Calculated properties

r²SCAN run on Al4N3P (P3m1), at 6 GPa finished: lattice constant a = 3.232 Å, lattice constant c = 10.64 Å, density = 3.119 g/cm³, mean distance to the nearest neighbour = 1.925 Å, shortest distance from Al to its first shell of neighbours = 1.877 Å, longest distance from Al to its first shell of neighbours = 1.937 Å
r²SCAN run on MgYAu2 (Fm-3m, #225) finished: lattice constant a = 6.892 Å, density = 10.29 g/cm³, mean distance to the nearest neighbour = 2.984 Å